Computed values

MoCl2I3 + HI → MoClI4 + HCl TS (protolysis, gas phase), on the doublet potential energy surface
functional: ωB97X-D3(BJ)
magnitude of the imaginary vibrational frequency: 576 cm-1
net Hirshfeld charge on the first reactant moiety: -0.03 e
fragment spin population of reactant 1: 0.99

substitutional Ni at a site 5.2 Å below the Mo(111) surface
functional: rev-vdW-DF2
remark: this method missed its lab check on pure metals
Ni-for-Mo replacement energy (reference states: ferromagnetic solid for Ni, elemental solid for Mo): 0.99 eV

amorphous In-Ga-Zn oxide (In:Ga:Zn = 1:4:1), O atom (bonded to 1 Ga and 3 Zn; 2.85 Å from the defect) at interstitial H (charge -1; as a hydroxyl; nearest metals Ga at 2.4 Å, Ga at 2.5 Å, Ga at 2.6 Å, Ga at 3.0 Å and In at 3.1 Å)
functional: LAK on r2SCAN geometries
remark: such values missed their lab check; a learned potential made the glass; metals trap two of the electrons, and in HSE06 such forms are almost never as stable as charge +1
¹⁷O NMR quadrupolar coupling parameter C_Q: -3.40 MHz

Pd6 cluster adsorbed on clean NiAl(110), lowest-lying isomer found, unreacted with the support
functional: r2SCAN+rVV10
remark: this method missed its lab check; a larger cell may hold a lower, longer shape
average adatom–adatom binding energy per atom of the cluster, isolated-adatom reference (positive = attractive): 0.20 eV
detachment energy of one atom to an isolated adatom: 0.29 eV
binding energy per atom relative to free atoms (positive = bound): 4.42 eV
reaction energy for dissociation into adsorbed fragments of 4 and 2 atoms: 0.52 eV
reaction energy for dissociation into adsorbed fragments of 3 and 3 atoms: 0.66 eV

aminated monoclinic HfO2(001) with 3.8 bridging NH2 and 3.8 bridging OH per nm², band of the bend of NH bonded to two Hf and Si (the higher in wavenumber of 2 such; one mode per cell) at the reacting site after the step N-H* + SiMe3(NMe2) → N-SiMe3* + HNMe2, 1.1 nm² surface cell
functional: r2SCAN+rVV10
remark: such values missed their lab check in r2SCAN+rVV10; the product may have lower forms
harmonic normal-mode frequency: 1133 cm-1

4H-silicon carbide, silicon-on-carbon antisite defect complexed with a boron atom occupying a carbon lattice site, charge-state-specific ground-state geometry
functional: DD-r2SCAN
remark: not checked against measurements
relaxation volume of the defect with charge +1, electron chemical potential at the VBM: 17.2 Å3
V_rel (q = +1, EF = CBM): 17.7 Å3
change in formation energy per unit tensile biaxial strain in the (001) plane for charge state +1 with the Fermi level at the valence band maximum: -354 meV/%
minimum ∂E_form/∂ε over orientations, uniaxial tension along [100] with lateral relaxation, charge state +1, Fermi level at Ev: -245 meV/%
maximum strain derivative of the defect formation energy over orientations, uniaxial tension along [100], charge state +1, Fermi level at the VBM: 62 meV/%

amorphous Ga-Zn-O with Ga:Zn = 1:2, O atom (of a hydroxyl; neighbours Ga at 2.04 Å (which has 5 O), Zn at 2.08 Å (4 O); H at 0.979 Å; 0.98 Å from the defect) at interstitial H (charge +1; as a hydroxyl; nearest metals Ga at 2.4 Å, Zn at 2.5 Å, Zn at 2.6 Å, Zn at 2.8 Å and Ga at 2.9 Å), broadening = 1 eV, energy calibrated to expt. ZnO peak
functional: r2SCAN with half a core hole
remark: such values missed their lab check; a learned potential made the glass; includes a lasting rearrangement of the glass
oxygen K-edge XAS onset (0.25 Mb cross-section threshold): 533.58 eV
spectral centroid Ec of the oxygen K-edge absorption in the range 528 to 548 eV: 539.91 eV
position of the 1st of 2 absorption peaks at the O K edge: 535.1 eV
energy position of oxygen K-edge XANES peak 2 of 2: 539.2 eV

Al3Ni2 (space group P-3m1, #164), free-standing 1.06 nm diameter [0001] nanowire, wire stoichiometry Al19Ni13, 32 atoms in the 1D unit cell
functional: r2SCAN
density of states at the Fermi level: 0.615 states/(eV atom)

α-alumina (space group R-3c, #167), zirconium atom occupying an aluminum lattice site complexed with a zinc atom occupying an aluminum lattice site, charge +1, spin 1/2, about C1 symmetry, nucleus: Zr with 6 O at 1.96 to 2.19 Å, part of the defect, 4.28 Å from the atom with the most spin
functional: PBEsol on HSE06 geometries
remark: the isotropic part lacks core polarization
anisotropic component (A∥ − A_iso)/2 of the ⁹¹Zr hyperfine tensor: -0.79 MHz

the reaction H2* → 2 H* on Ir(111) precovered with 7.8 Cl per nm², 1.03 nm² cell
functional: r2SCAN+rVV10//rev-vdW-DF2
remark: the same calculation in rev-vdW-DF2 missed its lab check on clean surfaces' barriers; the search may have missed a lower arrangement of the layer; no saddle was found on the path; it binds differently on the clean surface; the clean surface's value is doubtful
ΔE_max of the proposed path (covered − clean surface, gas-phase reference): -0.15 eV

Co_5 on α-cristobalite SiO2(101) with 4.9 Cl/nm², most stable isomer not lying flat on the surface
functional: r2SCAN+rVV10
remark: the heaped form may be barely stable, or a saddle
shortest intracluster Co–Co distance: 2.25 Å
shortest distance to a surface Cl atom: 2.32 Å
cluster charge by Bader (QTAIM) partitioning: 0.11 e
ms of the cluster (Hirshfeld, net): 10.8 μB
E_adh (vs. isolated cluster at its as-adsorbed geometry, positive if bound): 0.99 eV

wurtzite ZnO(10-10) face after fluorination to 11.9 F atoms per nm², Cl atom (bonded to 3 Zn of the surface) of reacted TiCl4 (split into Cl3Ti (on F, O and Zn) and Cl (on Zn)), θ = 0.75 nm⁻²
functional: r2SCAN+rVV10
remark: the surface is metastable, as it has a lower form; other products may be lower
d_min(Cl_ads–Zn_surf): 2.34 Å
maximum Cl–Zn bond distance to the substrate: 2.48 Å
vertical distance above the highest heavy atom of the adsorbate-free surface: -0.8 Å

a-In–Ga–Zn–O with cation ratio In:Ga:Zn = 2:1:2, O atom (of a hydroxyl; neighbours Zn at 2.02 Å (which has 5 O), In at 2.33 Å (5 O), In at 2.33 Å (5 O); H at 0.991 Å; 0.99 Å from the defect) at interstitial H (charge -1; as a hydroxyl; nearest metals Zn at 2.5 Å, In at 2.7 Å, In at 2.8 Å, In at 3.0 Å and Zn at 3.1 Å)
functional: LAK ΔSCF on r2SCAN geometries
remark: a learned potential made the glass; metals trap two of the electrons, and in HSE06 such forms are almost never as stable as charge +1; includes a lasting rearrangement of the glass; without the cell's charged background, about 0.2 eV higher per unit of positive charge
O 1s core-level binding energy shift relative to the O average in the defect-free film: 0.70 eV

In2O3 (Ia-3) with B on 3.12% of the In sites (9.5×10²⁰ cm⁻³), periodic array of neutral dopants, site beside 6 O, at the undoped r2SCAN lattice, site symmetry 1, no spin-orbit coupling
functional: r2SCAN
remark: not checked against measurements
calculated intrinsic band gap of the host material: 1.647 eV

SiH3Cl adsorbed on Ru/Si-terminated CsCl-type RuSi(110) precovered with 3.1 PF3 per nm², supercell area of 0.97 nm²
functional: rev-vdW-DF2
remark: this method missed its lab check on clean surfaces; it may split as it lands
energy of adsorption (negative = exothermic): -1.33 eV

clean anatase TiO2(101) surface, In atom (bonded to 3 C, and to O of the surface) of intact adsorbed InMe3, θ = 0.86 nm⁻²
functional: HSE06 ΔSCF on r2SCAN+rVV10 geometries
remark: its lab check passed, but had no case like this; its calibration, in a metal, may not carry over
In 3d5/2 core ionization energy (relative to the vacuum level of the surface with no adsorbate, calibrated using one experimental peak): 448.99 eV

OH-containing Ge_3≡Ge dangling-bond site near the GeO2/Ge(001) interface, z = 0.8 Å into Ge, with z = 0 at interface 1
functional: HSE06
remark: one site in one model
M_tot (spin) for charge state 0: 0.00 μB

bixbyite In2O3 (space group Ia-3), Na on In's site, on the In site with 6 O neighbours at a mean 2.19 Å, net spin 1 μB at charge +1 and 0 μB at charge 0
functional: DD-r2SCAN
remark: the same atoms are lower as another defect; such values missed their lab check
vertical emission energy for radiative capture of an electron by the defect in charge state +1: 1.26 eV
vertical absorption energy for exciting an electron from the defect at charge 0 to the conduction band: 3.27 eV

aqueous oxidation of the Si-P bond of SiH2(OH)-PH2 (a cluster model of phosphorus-doped silicon) by H2O2 with HCl, +3 explicit H2O, [preassociated etchant] = 1 M, stepwise oxidation
functional: LC-ωPBE-D3(BJ)/SMD//B3LYP-D4
remark: this method missed its lab check
ΔG‡ at 25 °C (maximum rise in G from the reactants or any prior minimum): 113.5 kJ mol⁻¹
log10 k (Eyring, per bond, k in s⁻¹, 25 °C, 1 M preassociated etchant): -7.1

Si(111) slab with H atoms on the remaining surface sites, band of the symmetric B-H stretch of BH2 bonded to Si (one mode per cell) at the reacting site after the step BH3(g) → BH2* + H* (at two neighbouring top atoms (bare Si and bare Si)), 1.2 nm² surface cell
functional: rev-vdW-DF2
remark: the product may have lower forms
harmonic normal-mode frequency: 2501 cm-1

amorphous Ga-Zn oxide (Ga:Zn = 2:1), O atom (bonded to 1 Ga and 3 Zn at 1.89 to 2.06 Å), defect-free, quenched sample 3
functional: HSE06 on r2SCAN geometries
remark: such values missed their lab check; a learned potential made the glass
¹⁷O NMR quadrupolar coupling parameter C_Q: -1.65 MHz

m-zirconia, gallium atom occupying a zirconium lattice site complexed with a fluorine atom occupying an oxygen lattice site, charge 0, on the O site with 3 Zr at 2.05 to 2.16 Å, atom: Ga with 5 O at 1.91 to 2.06 Å and 1 F at 2.32 Å, part of the defect
functional: r2SCAN
net Bader charge on Ga in the ground state: 1.99 e

protonolysis reaction TiCl2F2(g) + HF(g) → TiClF3(g) + HCl(g)
functional: ωB97M-V//ωB97X-D3(BJ)
remark: this method missed its lab check on transition metals' reaction enthalpies
reaction enthalpy ΔHr (298 K): -30.7 kJ mol⁻¹
reaction Gibbs energy ΔrG at 100 °C and 1 bar: -30.1 kJ mol⁻¹
reaction Gibbs energy ΔrG at 200 °C and 1 bar: -30.0 kJ mol⁻¹
reaction Gibbs energy ΔrG at 300 °C and 1 bar: -29.9 kJ mol⁻¹
reaction Gibbs energy ΔrG at 400 °C and 1 bar: -29.8 kJ mol⁻¹

CH3CH2OH* → CH2CH2OH* + H* on Ru(0001) precovered with 2.9 PF3/nm², supercell area of 1.02 nm²
functional: harmonic transition-state theory on optB88-vdW//rev-vdW-DF2
remark: the same calculation in rev-vdW-DF2 missed its lab check on clean surfaces' barriers; any barrier to entering the layer is left out
log10 of the reactive sticking coefficient at 300 °C, neglecting site blocking by the layer: -0.6